Computed values

* gaseous Sb(NH2)2, name: diamidoantimony: binary-encounter-Bethe (BEB) theory on G0W0 levels//ωB97X-D3(BJ) (remark: not checked against measurements) ionization rate constant Kiz for Maxwellian electrons at Te = 2 eV 9e-16 m³/s, ionization rate constant Kiz for Maxwellian electrons at Te = 3 eV 4.8e-15 m³/s, ionization rate constant Kiz for Maxwellian electrons at Te = 5 eV 2.3e-14 m³/s, ionization rate constant Kiz for Maxwellian electrons at Te = 10 eV 9.3e-14 m³/s
* gaseous Co(iPr-amd)2, name: bis(N,N'-diisopropylacetamidinato)cobalt: binary-encounter-Bethe (BEB) theory on Hartree-Fock orbitals with an ωB97M-V threshold (remark: not checked against measurements; its ionization threshold is unsure) ionization rate constant Kiz for Maxwellian electrons at Te = 2 eV 1.3e-15 m³/s, ionization rate constant Kiz for Maxwellian electrons at Te = 3 eV 9.2e-15 m³/s, ionization rate constant Kiz for Maxwellian electrons at Te = 5 eV 6e-14 m³/s, ionization rate constant Kiz for Maxwellian electrons at Te = 10 eV 3.2e-13 m³/s
* gaseous i-Si4H10, name: isotetrasilane: binary-encounter-Bethe (BEB) theory on G0W0 levels//ωB97X-D3(BJ) (remark: not checked against measurements) ionization rate constant Kiz for Maxwellian electrons at Te = 2 eV 5.4e-16 m³/s, ionization rate constant Kiz for Maxwellian electrons at Te = 3 eV 4.6e-15 m³/s, ionization rate constant Kiz for Maxwellian electrons at Te = 5 eV 3e-14 m³/s, ionization rate constant Kiz for Maxwellian electrons at Te = 10 eV 1.5e-13 m³/s
* gaseous YI, name: yttrium monoiodide: binary-encounter-Bethe (BEB) theory on G0W0 levels//ωB97X-D3(BJ) (remark: not checked against measurements) ionization rate constant Kiz for Maxwellian electrons at Te = 2 eV 3e-15 m³/s, ionization rate constant Kiz for Maxwellian electrons at Te = 3 eV 1.3e-14 m³/s, ionization rate constant Kiz for Maxwellian electrons at Te = 5 eV 4.7e-14 m³/s, ionization rate constant Kiz for Maxwellian electrons at Te = 10 eV 1.5e-13 m³/s
* gaseous BH2(SiMe3), name: (trimethylsilyl)borane: binary-encounter-Bethe (BEB) theory on G0W0 levels//ωB97X-D3(BJ) (remark: not checked against measurements) ionization rate constant Kiz for Maxwellian electrons at Te = 2 eV 3.5e-16 m³/s, ionization rate constant Kiz for Maxwellian electrons at Te = 3 eV 3.2e-15 m³/s, ionization rate constant Kiz for Maxwellian electrons at Te = 5 eV 2.2e-14 m³/s, ionization rate constant Kiz for Maxwellian electrons at Te = 10 eV 1.2e-13 m³/s
* gaseous BHMeCl, name: chloro(methyl)borane: binary-encounter-Bethe (BEB) theory on G0W0 levels//ωB97X-D3(BJ) (remark: not checked against measurements) ionization rate constant Kiz for Maxwellian electrons at Te = 2 eV 1.2e-16 m³/s, ionization rate constant Kiz for Maxwellian electrons at Te = 3 eV 1.3e-15 m³/s, ionization rate constant Kiz for Maxwellian electrons at Te = 5 eV 1e-14 m³/s, ionization rate constant Kiz for Maxwellian electrons at Te = 10 eV 5.9e-14 m³/s
* gaseous GaCl3(OH2), name: aquatrichlorogallium: binary-encounter-Bethe (BEB) theory on G0W0 levels//ωB97X-D3(BJ) (remark: not checked against measurements) ionization rate constant Kiz for Maxwellian electrons at Te = 2 eV 2.6e-16 m³/s, ionization rate constant Kiz for Maxwellian electrons at Te = 3 eV 2.6e-15 m³/s, ionization rate constant Kiz for Maxwellian electrons at Te = 5 eV 1.9e-14 m³/s, ionization rate constant Kiz for Maxwellian electrons at Te = 10 eV 1e-13 m³/s
* gaseous RhCp(CO)(PMe3), name: carbonyl(cyclopentadienyl)(trimethylphosphine)rhodium: binary-encounter-Bethe (BEB) theory on G0W0 levels//ωB97X-D3(BJ) (remark: not checked against measurements) ionization rate constant Kiz for Maxwellian electrons at Te = 2 eV 2.3e-15 m³/s, ionization rate constant Kiz for Maxwellian electrons at Te = 3 eV 1.3e-14 m³/s, ionization rate constant Kiz for Maxwellian electrons at Te = 5 eV 6.3e-14 m³/s, ionization rate constant Kiz for Maxwellian electrons at Te = 10 eV 2.8e-13 m³/s
* gaseous Ti(OMe)3, name: trimethoxotitanium: binary-encounter-Bethe (BEB) theory on G0W0 levels//ωB97X-D3(BJ) (remark: not checked against measurements) ionization rate constant Kiz for Maxwellian electrons at Te = 2 eV 5.8e-16 m³/s, ionization rate constant Kiz for Maxwellian electrons at Te = 3 eV 4.1e-15 m³/s, ionization rate constant Kiz for Maxwellian electrons at Te = 5 eV 2.5e-14 m³/s, ionization rate constant Kiz for Maxwellian electrons at Te = 10 eV 1.3e-13 m³/s
* gaseous Ge(SMe)4, name: tetrakis(methanethiolato)germane: binary-encounter-Bethe (BEB) theory on G0W0 levels//ωB97X-D3(BJ) (remark: not checked against measurements) ionization rate constant Kiz for Maxwellian electrons at Te = 2 eV 1.4e-15 m³/s, ionization rate constant Kiz for Maxwellian electrons at Te = 3 eV 1e-14 m³/s, ionization rate constant Kiz for Maxwellian electrons at Te = 5 eV 5.7e-14 m³/s, ionization rate constant Kiz for Maxwellian electrons at Te = 10 eV 2.6e-13 m³/s
* gaseous LuO, name: lutetium monoxide: binary-encounter-Bethe (BEB) theory on G0W0 levels//ωB97X-D3(BJ) (remark: not checked against measurements) ionization rate constant Kiz for Maxwellian electrons at Te = 2 eV 8.8e-16 m³/s, ionization rate constant Kiz for Maxwellian electrons at Te = 3 eV 4.3e-15 m³/s, ionization rate constant Kiz for Maxwellian electrons at Te = 5 eV 1.8e-14 m³/s, ionization rate constant Kiz for Maxwellian electrons at Te = 10 eV 6.6e-14 m³/s
* gaseous Pd(OH), name: hydroxopalladium: binary-encounter-Bethe (BEB) theory on G0W0 levels//ωB97X-D3(BJ) (remark: not checked against measurements) ionization rate constant Kiz for Maxwellian electrons at Te = 2 eV 4.2e-16 m³/s, ionization rate constant Kiz for Maxwellian electrons at Te = 3 eV 3e-15 m³/s, ionization rate constant Kiz for Maxwellian electrons at Te = 5 eV 1.6e-14 m³/s, ionization rate constant Kiz for Maxwellian electrons at Te = 10 eV 7.3e-14 m³/s
* gaseous TeBr4, name: tellurium tetrabromide: binary-encounter-Bethe (BEB) theory on G0W0 levels//ωB97X-D3(BJ) (remark: not checked against measurements) ionization rate constant Kiz for Maxwellian electrons at Te = 2 eV 8.9e-16 m³/s, ionization rate constant Kiz for Maxwellian electrons at Te = 3 eV 6.9e-15 m³/s, ionization rate constant Kiz for Maxwellian electrons at Te = 5 eV 4.1e-14 m³/s, ionization rate constant Kiz for Maxwellian electrons at Te = 10 eV 1.9e-13 m³/s
* gaseous MnCpF, name: (cyclopentadienyl)fluoromanganese: binary-encounter-Bethe (BEB) theory on G0W0 levels//ωB97X-D3(BJ) (remark: not checked against measurements) ionization rate constant Kiz for Maxwellian electrons at Te = 2 eV 4.5e-16 m³/s, ionization rate constant Kiz for Maxwellian electrons at Te = 3 eV 3.3e-15 m³/s, ionization rate constant Kiz for Maxwellian electrons at Te = 5 eV 2e-14 m³/s, ionization rate constant Kiz for Maxwellian electrons at Te = 10 eV 1e-13 m³/s
* gaseous ZnCl(OEt), name: chloro(ethoxo)zinc: binary-encounter-Bethe (BEB) theory on G0W0 levels//ωB97X-D3(BJ) (remark: not checked against measurements) ionization rate constant Kiz for Maxwellian electrons at Te = 2 eV 2.3e-16 m³/s, ionization rate constant Kiz for Maxwellian electrons at Te = 3 eV 2.2e-15 m³/s, ionization rate constant Kiz for Maxwellian electrons at Te = 5 eV 1.5e-14 m³/s, ionization rate constant Kiz for Maxwellian electrons at Te = 10 eV 8.6e-14 m³/s
* gaseous AlFI2, name: fluorodiiodoaluminium: binary-encounter-Bethe (BEB) theory on G0W0 levels//ωB97X-D3(BJ) (remark: not checked against measurements) ionization rate constant Kiz for Maxwellian electrons at Te = 2 eV 5.3e-16 m³/s, ionization rate constant Kiz for Maxwellian electrons at Te = 3 eV 4.2e-15 m³/s, ionization rate constant Kiz for Maxwellian electrons at Te = 5 eV 2.5e-14 m³/s, ionization rate constant Kiz for Maxwellian electrons at Te = 10 eV 1.2e-13 m³/s